Calculated properties

Crystal  Symmetry  Method  Result
La₃BeAlS₇  P6₃, #173  r²SCAN  modulus of rigidity 32.8 GPa; elastic modulus 82.9 GPa; ν 0.26; calculated density 4.17 g/cm3; K 57.8 GPa; universal anisotropic index 0.11
CoAl₃  P6₃/mmc, #194  r²SCAN  EFG Vzz (Co) 3.11 ×10²¹ V/m²; quadrupole asymmetry parameter for cobalt 0.00; Co NQCC (absolute value) 31.6 MHz; maximum cobalt nuclear quadrupole resonance (NQR) frequency 6.78 MHz
Sr₃Mg₄Ga₄  Immm, #71  r²SCAN  n(Ga 4s) per atom summed over filled states 1.6; occupied Ga 4s band centre relative to EF -6.00 eV; n(Ga 4p) per atom summed over filled states 3.3; occupied Ga 4p band centre relative to EF -1.53 eV
KLiTe  P4/nmm, #129  r²SCAN+rVV10  effective mass of holes in the a–b plane 0.73 m₀
Sc₂Pd₂BiSb  Pm, #6  r²SCAN  mean Bader charge on scandium atoms 1.61 e; mean Bader charge on palladium atoms -1.15 e; mean Bader charge on bismuth atoms -0.47 e; mean Bader charge on antimony atoms -0.46 e
Hf₂MnNi₃  P6₃/mmc, #194  r²SCAN  net magnetic moment μ 0.00 μ_B/atom
CeMoN3  Pnma  r²SCAN  n(Ce 5d) per atom summed over filled states 1.5; occupied Ce 5d band centre relative to EF -4.25 eV; n(Ce 4f) per atom summed over filled states 1.0; occupied Ce 4f band centre relative to EF -1.84 eV; n(Mo 4d) per atom summed over filled states 3.8; occupied Mo 4d band centre relative to EF -4.64 eV
BaBS3  P1  r²SCAN+rVV10 shifted to the HSE06 gap  long-wavelength refractive index 2.16; electronic contribution to the dielectric constant 4.67; real refractive index (589 nm) 2.26; long-wavelength refractive-index anisotropy 0.241; birefringence (λ = 589 nm) 0.281; Abbe coefficient 16
Pr₂USe₅  Pnma, #62  r²SCAN+rVV10  hole effective mass along b 0.74 m₀; m*h,∥c 4.5 m₀
LiCaAlN₂  P2₁/c, #14  r²SCAN  11 component of the elastic stiffness tensor in Voigt notation 250 GPa; 12 component of the elastic stiffness tensor in Voigt notation 66.9 GPa; 13 component of the elastic stiffness tensor in Voigt notation 54.1 GPa; 22 component of the elastic stiffness tensor in Voigt notation 224 GPa; 23 component of the elastic stiffness tensor in Voigt notation 52.7 GPa; 33 component of the elastic stiffness tensor in Voigt notation 244 GPa
Ag₂ZnSnTe₂S₂  Fmm2, #42  r²SCAN+rVV10  bulk modulus B0 54 GPa
Sr2MgPaS5  Cmc21  r²SCAN  ΔHf -2.08 eV atom⁻¹